DFT results

| Formula | System | Functional | Remark | Co-adsorption energy of both molecules before reaction (negative if bound) [eV] | Reaction energy (from the separated reactants to the separated products) [eV] | Reaction energy (from the separated reactants to the separated products, at the best site found) [eV] | Reaction energy (from the separated reactants to the adsorbed products, before desorption) [eV] | Desorption energy of both gaseous products [eV] |
|---|---|---|---|---|---|---|---|---|
| hydroxylated α-cristobalite SiO2(101) with 4.9 single silanols per nm² | reaction O-SiH2I* + H2O + H2O → O-SiH2(OH)* + HI + H2O (co-reactant's ligand exchange; following O-H* + SiH2I2 → O-SiH2I* + HI; the grafted Si is bonded to one O of the surface), periodic surface cell, 1.63 nm² | HSE06-D3(BJ)//r²SCAN+rVV10 | not checked against measurements | -1.27 | 0.08 | -0.31 | -1.05 | 1.13 |